1. Si(100)-(2×1) surface with one NH2 and one H per dimer and all NH2 groups aligned on one side of the row, reaction N-H* + MoO2Cl2 → N-MoO2Cl* + HCl, lateral cell area 1.18 nm², under 10 Pa of gas: transition-state theory on r2SCAN+rVV10 (remark: not checked against measurements; the adsorbed by-product has given its proton to another atom) Arrhenius activation energy for product desorption into the gas phase at 250 °C 0.77 eV, log10 of the attempt frequency for desorption of the volatile product in s⁻¹ at 250 °C 16.6, log10 k_des (k_des in s⁻¹) for the gaseous product at 250 °C 9.1
2. amorphous HfO2 with 6.7 OH per nm², reaction [C5H7O2]* + Hf(NEtMe)4 → NEtMe* + [C5H7O2]Hf(NEtMe)3* (Hf(NEtMe)4 = tetrakis(ethylmethylamido)hafnium) at a full inhibitor layer of acetylacetone (enol) (bound by Hacac + OH* → C5H7O2* + H2O; 3.3 per nm²), less one molecule per cell,, 1.19 nm² cell, gas at 10 Pa: transition-state theory on ωB97M-V//r2SCAN+rVV10 (remark: not checked against measurements; crowded by its periodic images; from a constrained structure, not a true saddle; one patch of a glass that a learned potential made; other bonds change too; with estimated vibrations) log10(net TOF / s⁻¹) at 350 °C, without competing reactions -19.2
3. bare (100) face of TiN, tricarbonyl(trimethylenemethane)ruthenium adsorbed on a full inhibitor layer of CF3C2H4SH (bound by CF3C2H4SH → C3H4SF3* + ½ H2; 5.6 per nm²), less one molecule per cell,, lateral cell area 1.78 nm², under 10 Pa of gas: transition-state theory on rev-vdW-DF2//r2SCAN+rVV10 (remark: not checked against measurements; its electronic state is in doubt; with estimated vibrations) log10 θ_mol,eq (fractional, non-reactive) at 250 °C -9.9
4. (2×2)-O/Ru(0001) with 1/4 ML of O at hcp sites, MoO2Cl2 adsorbed on a full inhibitor layer of (dimethylamino)trimethylsilane (bound by SiMe3(NMe2) → SiC3H9* + C2H6N*; 1.1 per nm²), 1.76 nm² supercell: transition-state theory on optB88-vdW//r2SCAN+rVV10 (remark: not checked against measurements; the inhibitors move aside, over an unknown barrier; with estimated vibrations) Arrhenius activation energy of molecular desorption at 400 °C 1.22 eV, base-10 logarithm of the rate constant for desorption of the intact molecule in s⁻¹ at 250 °C 5.4, base-10 logarithm of the rate constant for desorption of the intact molecule in s⁻¹ at 400 °C 8.0, base-10 logarithm of the rate constant for desorption of the intact molecule in s⁻¹ at 550 °C 9.7
5. α-cristobalite SiO2(101) with 4.9 Si-H per nm², methoxo(methyl)bis(methylcyclopentadienyl)hafnium adsorbed, 1.63 nm² cell, gas at 10 Pa: transition-state theory on optB88-vdW//r2SCAN+rVV10 (remark: not checked against measurements) log10 θ_mol,eq (fractional, non-reactive) at 250 °C -7.1
6. native oxide of molybdenum, modeled as amorphous MoO3 with 4.1 OH per nm², reaction [C2H5O]* + Ru(tmm)(CO)3 → [C2H5O]Ru(tmm)(CO)2* + CO (Ru(tmm)(CO)3 = tricarbonyl(trimethylenemethane)ruthenium) at a full inhibitor layer of ethanol (bound by EtOH + OH* → C2H5O* + H2O; 3.4 per nm²), less one molecule per cell,, lateral cell area 1.46 nm², under 10 Pa of gas: transition-state theory on optB88-vdW//r2SCAN+rVV10 (remark: not checked against measurements; from a constrained structure, not a true saddle; one patch of a glass that a learned potential made; with estimated vibrations) log10 of the rate constant from the adsorbed state in s⁻¹ at 250 °C -4.0
7. wurtzite CoO(0001) with 5.7 bridging OH per nm² (a model of cobalt's native oxide), carrying the product of Mo(CO)6 → Mo(CO)5* + CO, reaction Mo(CO)5* + H2 → Mo(CO)4(H2)* + CO, lateral cell area 1.40 nm², under 10 Pa of gas: transition-state theory on optB88-vdW//r2SCAN+rVV10 (remark: not checked against measurements; a lower path may exist; the ligand could probably leave far faster unaided; this method nearly closes the oxide's gap) Arrhenius activation energy of the reaction from the adsorbed state at 250 °C 0.52 eV, log10 of the rate constant from the adsorbed state in s⁻¹ at 250 °C 7.8, log10 of the rate constant of the reverse reaction in s⁻¹ at 250 °C 12.7, log10 γ (γ = reaction probability per collision) at 250 °C -9.9
8. GaN(0001) with 75% of the surface Ga atoms bearing OH and 25% bearing H2O, MoF6 adsorbed, lateral cell area 1.05 nm², under 10 Pa of gas: transition-state theory on rev-vdW-DF2//r2SCAN+rVV10 (remark: not checked against measurements; includes a surface proton's move; the polar slab has an unscreened field; the slab has a lower form) log10 θ_mol,eq (fractional, non-reactive) at 250 °C -2.4